formula  symmetry  system  method  remark  result
PH3 adsorbed on GaN(10-10), with one F on each top Ga and one H on each top N  -  coverage 1.01 per nm², intact  ωB97M-V//r2SCAN+rVV10  not checked against measurements  adsorption energy (negative if bound) -0.45 eV
Re  P63/mmc, No. 194  vacancy-trapped nitrogen, N next to 5 Re, including the vacancy's formation, N taken from N2 gas  r2SCAN+rVV10 on rescaled r2SCAN geometries  not checked against measurements  heat of solution without zero-point correction 2.45 eV; zero-point-corrected dissolution energy (zero-point term from r²SCAN) 2.48 eV
the reaction Ir(cod)(Cp)* + O* → Ir(cyclo[CCHCHCHCH])(cod)* + OH* on Ir(111) precovered with 7.4 O per nm²  -  1.61 nm² cell, cod: 1,5-cyclooctadiene  r2SCAN+rVV10//rev-vdW-DF2  the same calculation in rev-vdW-DF2 missed its lab check on clean surfaces' barriers; a lower path, on which other bonds change too, may exist  activation energy Ea (reference: reactants adsorbed separately) 0.79 eV
H-terminated Ge(110) except at the reaction site  -  reaction SiH2CH3* + H* → SiH2* + CH4(g) (elimination from an adsorbed fragment; the group's CH3 leaves with the other site's H) at two bonded surface atoms (Ge-SiH2CH3 and Ge-H), 1.36 nm² cell  r2SCAN+rVV10  other bonds change too  difference in zero-point energy between the separated products and the reactant state (products minus reactant) 0.02 eV
As vacancy near the interface of Al2O3 on As-terminated In0.5Ga0.5As(001)  -  1.1 Å into the In0.5Ga0.5As from interface 1, the upper As-terminated (001) face of In0.5Ga0.5As against Al2O3, at a site bonded to 1 Al + 1 Ga + 1 In  DFT-r2SCAN  one site in one model; not converged with the cell's size; a charge may be bound only by the small cell; the same calculation in HSE06 missed its lab check  effective Hubbard correlation energy U of the defect at charge +1 1.06 eV; effective Hubbard correlation energy U of the defect at charge 0 0.09 eV
ScCp2Cl adsorbed on Al/Sc-terminated Al3Sc(111) precovered with 15.3 Al per nm²  -  2.03 nm² cell  optB88-vdW//rev-vdW-DF2  the same calculation in rev-vdW-DF2 missed its lab check on clean surfaces; the surface itself rearranges; the layer rearranges into a higher form than its reference, and a lower one may exist  adsorption energy E_ads (negative = bound) -1.92 eV
amorphous In-Ga-Zn oxide (In:Ga:Zn = 2:1:2)  -  In atom (bonded to 4 O and 1 H; to 5 O without the defect; 2.17 Å from the defect) at an O vacancy holding two H (charge +2; as one H on metal and a hydroxyl; the missing O was bonded to 1 In, 1 Ga and 1 Zn; nearest metals Ga at 1.7 Å, In at 2.3 Å, Zn at 2.4 Å, In at 3.3 Å and Zn at 3.4 Å)  DFT-r2SCAN  such values missed their lab check, which had only other elements; a learned potential made the glass  indium-115 quadrupolar coupling C_Q -263 MHz; asymmetry parameter η of the electric field gradient tensor 0.64
Si  Fd-3m, No. 227  Tl_Si at the 90° Shockley partial, Burgers vector 1/6⟨112⟩, line along ⟨110⟩, glide plane (111), core structure: glide set, with the double-period reconstruction, one defect per 15.4 Å of line  dielectric-dependent r2SCAN hybrid on r2SCAN geometries  the same calculation in r2SCAN missed its lab check  defect–dislocation interaction energy at defect charge q = -1, with attraction counted as positive 0.79 eV